## InGaZnO4 in the amorphous phase, Zn atom (with a share of the trapped electrons; neighbours O at 2.02, 2.04 and 2.05 Å; nearest metal In at 2.52 Å; 3.48 Å from the defect) at interstitial H (charge -1; as a hydroxyl; nearest metals Zn at 2.6 Å, Ga at 2.7 Å, In at 2.7 Å, Zn at 2.8 Å and Ga at 2.8 Å)
r²SCAN results
remark: such values missed their lab check; a learned potential made the glass; metals trap two of the electrons, and in HSE06 such forms are almost never as stable as charge +1
⁶⁷Zn C_Q: 29.3 MHz
η_Q: 0.45